Computed values

Formula & Symmetry & System & Functional & Remark & Result \\
\hline
beta-MoSi$_2$ & - & - & HSEsol & - & computed band gap 0.55 eV \\
orthorhombic NbReS$_2$Te$_2$ & Pmn2$_1$, No. 31 & +1.2% (001) biaxial strain & r2SCAN+D3(BJ) & - & density of states within about 0.4 eV of the Fermi level 0.348 states/eV per atom; energy relative to the unstrained cell 3.718 meV/atom; mean in-plane stress, positive in tension 2.163 GPa \\
rhombohedral InScZnO$_4$ & R3m, No. 160 & - & DFT-PBEsol & - & formation energy -2.26 eV per atom \\
orthorhombic Fe$_4$Pt$_3$Pd & Cmmm, No. 65 & +1% (010) biaxial strain & DFT-PBE & - & lattice constant a 5.501 Å; lattice constant b 10.82 Å; lattice constant c 3.803 Å; density 13.43 g/cm³; mean distance to the nearest neighbour 2.697 Å; shortest distance from Pd to its first shell of neighbours 2.700 Å \\
rhombohedral CoNi$_4$Si$_{10}$ & R-3m, No. 166 & -1.2% (0001) biaxial strain & PET-OMat-S (machine-learned potential) & - & energy relative to the unstrained cell 2.624 meV/atom; mean in-plane stress, positive in tension -2.663 GPa \\
TaNb3N4 & Cmmm & - & PET-MAD-S 1.6 (machine-learned potential) & without LO-TO splitting & highest zone-center phonon 514 cm⁻¹ \\
orthorhombic B$_4$N$_3$P & Imm2, No. 44 & - & PBE+D3(BJ) & - & formation energy -0.52 eV per atom \\
CrOBr & - & sheet, +3% biaxial strain in its plane & DFT-PBEsol & - & electron effective mass 0.83 electron masses \\
monoclinic In$_2$GeSiO$_7$ & Cm, No. 8 & +0.8% (001) biaxial strain & DFT-PBEsol & - & volume 12.6 Å³ per atom \\
hexagonal MoReP$_2$Cl$_2$ & P-6m2, No. 187 & - & PBE+D3(BJ) & - & formation energy 0.17 eV per atom \\
InSe & - & two-dimensional crystal, uniaxial Δa/a$_0$ = +2%, with a the shortest lattice vector & DFT-PBE & - & ionization energy 5.47 eV \\
MoReS2Te2 & P-6m2 & - & PBE+D3(BJ) & - & density of states within about 0.2 eV of the Fermi level 0.444 states/eV per atom \\
TaSnS4 & - & sheet, +1.5% uniaxial strain in its plane, at right angles to a shortest lattice vector & DFT (LDA) & - & work function 5.77 eV \\
triclinic InGa$_3$Al$_2$P$_2$As$_4$ & P1, No. 1 & P1 ordering, 36% unlike pairs & DFT-PBEsol & - & energy relative to the P1 order with 50% unlike pairs 1.632 meV/atom \\
B2 CoGa & Pm-3m, No. 221 & uniaxial strain ε = -2.4% along [110] & PET-OMAD-S (machine-learned potential) & - & energy relative to the unstrained cell 1.877 meV/atom; uniaxial stress, positive in tension -1.847 GPa \\
B4 MgS & - & - & WC & - & electron effective mass 0.25 electron masses \\
Hf3WO8 & P1 & - & r2SCAN+rVV10 & - & density of states within about 0.4 eV of the Fermi level 0.402 states/eV per atom \\
orthorhombic Si$_7$C$_3$Ge$_4$ & Imm2, No. 44 & at 10 GPa & PET-OMAD-S (machine-learned potential) & - & volume 14.7 Å³ per atom \\
monoclinic In$_3$AlP$_2$As$_2$ & Cm, No. 8 & - & HSEsol & - & computed band gap 1.03 eV \\
tetragonal ZrSi$_5$N$_8$ & I-4, No. 82 & uniaxial strain ε = +1.6% along [100] & GLLB-SC & - & computed smallest direct gap 5.254 eV \\
tetragonal Li$_2$MnZrF$_8$ & I-4, No. 82 & - & PBE+U & - & largest spin moment on one atom 4.700 μB \\
orthorhombic W$_2$MoS$_9$ & Cmmm, No. 65 & - & PET-OMAD-S (machine-learned potential) & - & lowest optical phonon at the zone centre (negative if imaginary) -128.8 cm⁻¹ \\
cubic Rb$_2$SnBr$_6$ & - & - & RPBE & - & electron effective mass 0.57 electron masses \\
tetragonal Gd$_2$ScAlO$_6$ & P4/mmm, No. 123 & - & DFT-PBE & - & volume 11.8 Å³ per atom \\